DFT results

According to r²SCAN+rVV10, MoO2Cl2 adsorbed on a full inhibitor layer of phenylphosphonic acid (bound by PhPO3H2 + OH* → PC6H6O3* + H2O; 3.4 per nm²) on amorphous SiO2 with 4.1 OH per nm² (1.45 nm² cell) (remark: not checked against measurements; one patch of a glass that a learned potential made; the slab has a lower form) has an adsorption energy for molecular (undissociated) adsorption, negative if favorable of -1.12 eV. At the HSE06-D3(BJ)//r²SCAN+rVV10 level, the reaction MoF6 → MoF5(Cl)* + F* (in which the surface's Si-Cl bond parts, with what it took from the surface in brackets) on Cl/NH-terminated β-Si$_{3}$N$_{4}$(0001) (6.0 Cl nm⁻², 6.0 NH nm⁻²) (surface cell area 1.50 nm²) (remark: r2SCAN+rVV10 missed its lab check on barriers) shows an E$_{a}$ from the adsorbed state of 1.87 eV and an E$_{TS}$ − E(separated reactants) of 1.59 eV. At the r²SCAN+rVV10 level, B2H6 adsorbed on a-HfO$_{2}$ (6.7 OH/nm²) (surface cell area 1.19 nm²) (remark: one patch of a glass that a learned potential made) shows an adsorption entropy ΔS$_{ads}$ at 250 °C and 1 bar, harmonic approximation of -131 J/(mol K). At the transition-state theory on optB88-vdW//r²SCAN+rVV10 level, Mo(CO)6 adsorbed on a full inhibitor layer of iodoethane (bound by EtI → C2H5* + I*; 1.7 per nm²) on bare TiN(100) (1.78 nm² cell, gas at 10 Pa) (remark: not checked against measurements; its electronic state is in doubt; with estimated vibrations) shows a log10(equilibrium coverage) of the molecularly adsorbed species at 250 °C, as a fraction of sites and with reactions neglected of -1.8. According to transition-state theory on optB88-vdW//r²SCAN+rVV10, the reaction Ru(tmm)(CO)3 → Ru(tmm)(CO)2* + CO (Ru(tmm)(CO)3 = tricarbonyl(trimethylenemethane)ruthenium) at a full inhibitor layer of butylphosphonic acid (bound by BuPO3H2 + OH* → PC4H10O3* + H2O; 3.4 per nm²) on amorphous MoO3 with 4.1 OH per nm² (a model of molybdenum's native oxide) (1.46 nm² cell, gas at 10 Pa) (remark: not checked against measurements; a structure isn't fully relaxed; from a constrained structure, not a true saddle; one patch of a glass that a learned potential made; with estimated vibrations) has a common logarithm of the net per-site reaction rate in s⁻¹ at 150 °C, competition from other reactions ignored of -18.5, a common logarithm of the net per-site reaction rate in s⁻¹ at 250 °C, competition from other reactions ignored of -14.9 and a common logarithm of the net per-site reaction rate in s⁻¹ at 350 °C, competition from other reactions ignored of -12.4. At the optB88-vdW//r²SCAN+rVV10 level, the reaction Ru(dmpd)2 → Ru(dmpd)* + dmpd* (Ru(dmpd)2 = bis(2,4-dimethylpentadienyl)ruthenium) on a-Al$_{2}$O$_{3}$ (7.2 OH/nm²) (surface cell area 2.22 nm²) (remark: not checked against measurements; one patch of a glass that a learned potential made; other bonds change too; the slab has a lower form) shows a reaction energy with the products still adsorbed and the surface annealed, referenced to the separated reactants of 1.01 eV. At the r²SCAN+rVV10 level, the reaction CoCp2 → C10H9Co* + H* (by C-H scission; CoCp2 = bis(cyclopentadienyl)cobalt) at a full inhibitor layer of aniline (bound by aniline → C6H6N* + ½ H2; 1.9 per nm²), less one molecule per cell, on bare Ru(0001) (1.57 nm² cell) shows a C–H distance between the reacting atoms in the transition state of 1.45 Å, a H–Ru distance between the reacting atoms in the transition state of 1.67 Å and a C–Ru distance between the reacting atoms in the transition state of 2.07 Å. According to transition-state theory on rev-vdW-DF2//r²SCAN+rVV10, the reaction AlCl3 → AlCl* + Cl* + Cl* at a full inhibitor layer of butanethiol (bound by BuSH → C4H9S* + ½ H2; 5.9 per nm²) on bare Mo(110) (1.54 nm² cell, gas at 10 Pa) (remark: not checked against measurements; from a constrained structure, not a true saddle; the inhibitors move aside, over an unknown barrier; the top may be a constrained point on the way into the layer; with estimated vibrations) has an Arrhenius activation energy E$_{a}$ with the adsorbed state as initial state, T = 250 °C of 2.34 eV, a log10 of the rate constant from the adsorbed state in s⁻¹ at 250 °C of -9.9, a common logarithm of the rate coefficient for the reverse process (per second) at 250 °C of -2.0 and a log10(forward TOF / s⁻¹) at 250 °C, without the back reaction of -18.7.